First-principles data

- AgSn2Sb (space group R-3m), biaxial ε∥ = -1.5%, (0001) plane: vdW-DF3-opt2 computed band gap 0.00 eV
- As (arsenic) (space group R-3m): HSE06+D3(BJ) computed band gap 1.89 eV [experiment: As (amorphous): band gap 1.18 eV (300 K)]
- Ba6MoWO12 (space group R-3), biaxial ε∥ = +1%, (10-10) plane: PBEsol computed band gap 2.59 eV
- Ni4Sn3In (space group Cm): PBEsol computed band gap 0.00 eV